| Compound | Symmetry | Case | Functional | Remark | Result |
|---|---|---|---|---|---|
| rutile titanium(IV) oxide | - | Ta_Ti defect, charge 0, spin 1/2, about C2v symmetry, nucleus: Ti with 6 O at 2.00 to 2.03 Å, with the most spin | PBEsol on HSE06 geometries | hardly checked against measurements for such a metal; the defect's images may have set the spin's place; the orbital term is left out, and may be large | axial ⁴⁷Ti hyperfine coupling b (A∥ = a + 2b) 6.23 MHz |
| amorphous indium-zinc oxide (1:5 In:Zn) | - | O atom (bonded to 2 In and 1 Zn; 3.10 Å from the defect) at an O vacancy holding one H (charge +1; as H on metal; the missing O was bonded to 2 In and 2 Zn; nearest metals Zn at 1.9 Å, In at 2.2 Å, In at 2.4 Å, Zn at 2.7 Å and Zn at 3.6 Å) | r²SCAN | such values missed their lab check; a learned potential made the glass | quadrupole coupling C_Q of ¹⁷O 4.75 MHz; field-gradient asymmetry η 0.45 |
| magnesium monoxide | - | B_Mg-F_O pair, charge -1, spin 1/2, about Cs symmetry, nucleus: Mg with 5 O at 2.02 to 2.42 Å and 1 B at 2.25 Å, 2.25 Å from the atom with the most spin | PBEsol on HSE06 geometries | the isotropic part lacks core polarization | isotropic ²⁵Mg hyperfine coupling a -46.7 MHz; axial ²⁵Mg hyperfine coupling b (A∥ = a + 2b) -2.27 MHz |
| SiH2I2 on Co/Si-terminated CoSi(100) at an initial Co adatom coverage of 20.5 × 10¹⁴ cm⁻² | - | slab cell with a surface area of 1.17 nm² | rev-vdW-DF2 | this method missed its lab check on clean surfaces; an adsorbed state may be short-lived; it may split as it lands | adsorption energy (negative if bound) -1.47 eV |
| amorphous In2O3 | - | O atom (bonded to 4 In at 2.16 to 2.22 Å), defect-free, quenched sample 6 | r²SCAN | such values missed their lab check; a learned potential made the glass | quadrupole coupling C_Q of ¹⁷O 1.82 MHz; field-gradient asymmetry η 0.83 |
| hafnon (hafnium(IV) silicate) | - | F_O-Si_Hf pair, charge 0, spin 1/2, about C1 symmetry, nucleus: O with 1 Si at 1.61 Å and 1 Hf at 2.04 Å, 2.49 Å from the atom with the most spin | HSE | - | principal ¹⁷O hyperfine value (smallest in size) -21.5 MHz; principal ¹⁷O hyperfine value (middle in size) -21.6 MHz; principal ¹⁷O hyperfine value (largest in size) -39.2 MHz; core-polarization part of the isotropic ¹⁷O hyperfine coupling 4.22 MHz |
| single tungsten adatom on Ru(0001) whose surface layer is a quarter Zn | - | - | r2SCAN+rVV10 | not checked against measurements; the slab's magnetism may be an artefact; the added element's arrangement is assumed | hopping diffusion barrier in the easiest direction 1.801 eV |
| tungsten(IV) sulfide | - | knocked-on sulfur atom, 2H form, one trajectory with 9.09 eV transferred to an atom bound to 3 tungsten atoms, supercell of 150 atoms at 0 K on the r2SCAN+rVV10 lattice, initial momentum approx. 3° off [000-1] and 128° off the direction toward a bonded neighbour, its line passing 0.2 Å from the W site 4.7 Å further on | r2SCAN molecular dynamics | - | number of vacant S sites left 1; number of vacant W sites left 0.00; number of atoms left out of place (interstitial, shifted or on another element's site) 2; number of atoms that took a like atom's site 0.00; final distance of the struck atom from its site 2.2 Å |
| amorphous phase of MgAl2O4 | - | one N2 molecule, at one cell's bottleneck, in a ring of 5 Al, 1 Mg and 6 O atoms, centred 1.71 Å from the nearest atom of the undisturbed glass, closest contact N to O 2.21 Å | r2SCAN+rVV10 | a learned potential made the glass; bonds of the glass change; the gas is partly an ion, which semilocal DFT favours; a lower path may be missing | length of the hop over the barrier 1.8 Å; largest net move of an atom of the glass in the hop over the barrier 1.4 Å; barrier of that single hop from its shallower side (at coarser settings) 0.48 eV; barrier of that single hop from its deeper side (at coarser settings) 0.68 eV |
| cubic InAl3As4 | P-43m | B_As defect, atomically ordered alloy | DD-RSH-CAM | - | distance from the B atom to its nearest neighbour, Al (charge 0) 2.16 Å; displacement of the B atom from the lattice site (charge 0) 0.24 Å; distance from the B atom to its nearest neighbour, Al (charge -1) 2.13 Å; displacement of the B atom from the lattice site (charge -1) 0.10 Å; distance from the B atom to its nearest neighbour, Al (charge -2) 2.09 Å; displacement of the B atom from the lattice site (charge -2) 0.03 Å |
| fourth transition state (TS4) of H3PO4 attack on the Zr-O bond of the ZrO2 model cluster ZrF3-OZr(OH)3 in water | - | 3 further explicit waters, etchant at 1 mol/L, a path on which the metal first binds the new group; at this point: Zr-O breaks | ωB97M-V/SMD//B3LYP-D4 | - | Zr-O Wiberg bond order (bond to the leaving group) 0.10 |
| hexagonal TiRuP | P-62m | (10-10) single crystal, in-plane transport perpendicular to [0001], fully diffuse surface scattering (p = 0) | RPBE + a Boltzmann size-effect model | not checked against measurements; its bulk resistivity comes from a calculation that missed its lab check; the phonons aren't converged; the lattice has imaginary phonons at 295 K in one or more functionals; the mean free path is too short for Boltzmann transport to be reliable | thin-film resistivity at 295 K (5 nm thick) 825 μΩ cm; thin-film resistivity at 295 K (10 nm thick) 812 μΩ cm; thin-film resistivity at 295 K (20 nm thick) 806 μΩ cm |